Crystal & Symmetry & Theory & Remark & Top optical phonon [cm⁻¹] \\
\hline
trigonal ordered In0.5Ga0.25Al0.25P & P3m1 & r2SCAN & without LO-TO splitting & 439 \\
cubic ZrScBa2O6 & Fm-3m & MACE-MPA-0 (machine-learned potential) & without LO-TO splitting & 702 \\